Ta4VMo, (110) film, about 9 Å thick, with Cr for the outermost V / PBEsol / work function 4.69 eV
orthorhombic TaWO4(100) (Pmn21, orthorhombic), film thickness 6.9 Å / LDA / work function 3.80 eV
Pd3Cu, (0001)-oriented film, around 9 angstroms thick, outermost copper swapped out for gold / PBEsol / work function 5.41 eV
monoclinic TiMo8(010) (C2/m, monoclinic), film thickness 6.6 Å / HSE06 / work function 4.73 eV
orthorhombic Ba4GaO(110) (Pmn21, orthorhombic), film thickness 12.4 Å / HSE12s / work function 2.37 eV
orthorhombic SrIn5(100) (Cmmm, orthorhombic), film thickness 4.7 Å / HSE06 (remark: doubtful) / work function 3.66 eV
ScPtAgZn, (110)-oriented film, around 9 angstroms thick, outermost silver swapped out for gold / HSE06 / work function 4.18 eV
CoPt2Ni (Pmm2), (110) surface, 8.6 Å film / r2SCAN+rVV10 / work function 5.27 eV
tetragonal TiRuAgAl(100) (I-4m2, tetragonal), film thickness 3.7 Å / HSE06 (remark: doubtful) / work function 3.67 eV
rhombohedral Sc4Pd2AgIn(10-10) (R-3m, rhombohedral), film thickness 4.1 Å / r2SCAN+rVV10 / work function 3.39 eV
BaPd2P4 (I4/mmm), (100) surface, 10.2 Å film / rVV10 / work function 4.40 eV
hexagonal TiCrAs(10-10) (P-62m, hexagonal), film thickness 5.7 Å / PBEsol / work function 4.19 eV
rock-salt ScAs(001) (Fm-3m, cubic), film thickness 16.2 Å / LDA / work function 4.60 eV
monoclinic Au8Ga2Sb(110) (C2/m, monoclinic), film thickness 11.2 Å / BEEF-vdW (remark: doubtful: the cells may differ in a second way, such as a distortion that only some of them made, so their differences needn't come from the stated change) / work function 4.85 eV
MoNiP (Pnma), (010) surface, 10.9 Å film / r2SCAN / work function 4.65 eV
hexagonal Mg3La3PdIn2(10-10) (P-62m, hexagonal), film thickness 19.8 Å / BEEF-vdW / work function 3.19 eV
tetragonal SrIr2In2(100) (I4/mmm, tetragonal), film thickness 9.0 Å / MVS / work function 3.95 eV
cubic MoMn2Al(110) (Fm-3m, cubic), film thickness 6.2 Å / PBEsol / work function 4.84 eV
monoclinic HfNb2Mo8(110) (C2/m, monoclinic), film thickness 9.3 Å / HSEsol / work function 3.73 eV
orthorhombic CaNiGa4(001) (Pmma, orthorhombic), film thickness 6.8 Å / r2SCAN (remark: doubtful) / work function 3.50 eV
trigonal PdNiIn3(10-10) (P-3m1, trigonal), film thickness 11.5 Å / LDA / work function 4.47 eV
Ni8Cu3 (C2/m), (100) surface, 3.8 Å film / r2SCAN / work function 4.74 eV
Ir3Ni, (100)-oriented film, around 8 angstroms thick, outermost iridium swapped out for platinum / PBEsol / work function 5.43 eV
MoRuAl (I4mm), (110) surface, 8.3 Å film / HSE12s / work function 4.63 eV